DFT results

With DFT (r2SCAN), we obtain for the (110) surface of Sr3CaS4 [P4/mmm] (8.8 Å film) an electron affinity of 1.76 eV.

Calculations on the (010) facet of Sr₂AlGeP [P2₁/m] (4.2 Å thick film) with HISS yield an electron affinity of 1.78 eV.